PuThK₂Te₄ [P2/m, #10] was studied in r²SCAN+rVV10, where its formation energy equals -1.5 eV per atom.
La5PdAg4 [P4/mmm] was studied in r²SCAN, where its formation energy equals -0.4 eV per atom.